{"formula": "polar orthorhombic zirconia", "case": "Y substitutional on Zr (Y_Zr), 1 in 8", "xc": "r2SCAN meta-GGA", "ΔE_sub [eV]": 2.39}
{"formula": "MgAu6", "sg": "P4/mmm, no. 123", "case": "Li substitutional on Au (Li_Au) (8-fold site), 1 in 24", "xc": "PET-OMat-S (machine-learned potential)", "ΔE_sub [eV]": -0.90}
{"formula": "HgZn3S4", "sg": "P-43m, no. 215", "case": "Ag substitutional on Hg (Ag_Hg), 1 in 4", "xc": "HSE06 hybrid DFT", "ΔE_sub [eV]": 1.50}
{"formula": "CdBi2PbO6", "sg": "R3, no. 146", "case": "F substitutional on O (F_O) (site 1 of 2), 1 in 24", "xc": "SevenNet-l3i5 (machine-learned potential)", "ΔE_sub [eV]": -1.69}
{"formula": "rock-salt niobium carbide", "sg": "Fm-3m, no. 225", "case": "Mg substitutional on Nb (Mg_Nb), 1 in 16", "xc": "r2SCAN+SOC", "remark": "doubtful", "ΔE_sub [eV]": 1.93}
{"formula": "strontium orthogermanate", "sg": "P2_1/c, no. 14", "case": "H substitutional on O (H_O) (site 3 of 4), 1 in 16", "xc": "DFT (PBEsol)", "ΔE_sub [eV]": 4.75}
{"formula": "SrP3", "sg": "C2/m, no. 12", "case": "Sn substitutional on P (Sn_P) (site 2 of 4), 1 in 24", "xc": "BEEF-vdW", "remark": "doubtful", "ΔE_sub [eV]": 0.78}
{"formula": "WC-type NbN", "sg": "P-6m2", "case": "Ni substituting for Nb, 1 in 18", "xc": "HSE06 hybrid DFT", "remark": "doubtful: it includes the strain energy of another functional's geometry", "ΔE_sub [eV]": 4.05}
{"formula": "TiHf2NbO8", "sg": "Pmm2", "case": "Ta substituting for Hf (site 2 of 2), 1 in 4", "xc": "MACE-MPA-0 (machine-learned potential)", "ΔE_sub [eV]": 2.52}
{"formula": "La4Cu2O", "sg": "I4/mmm, no. 139", "case": "F substitutional on O (F_O), 1 in 5", "xc": "DFT (PBEsol)", "ΔE_sub [eV]": 0.69}
{"formula": "beta-arsenic telluride", "sg": "R-3m, no. 166", "case": "Si substitutional on As (Si_As), 1 in 14", "xc": "r2SCAN+D4", "remark": "doubtful: it includes the strain energy of another functional's geometry", "ΔE_sub [eV]": 0.33}
{"formula": "MgB4", "sg": "Pnma", "case": "Ta substituting for Mg, 1 in 8", "xc": "OFR2", "remark": "doubtful: it includes the strain energy of another functional's geometry", "ΔE_sub [eV]": 2.67}